Simulation summary

- ordered HfSnS3.5Se0.5 in P3m1: r²SCAN+D3(BJ) mean electron mass 0.54 electron masses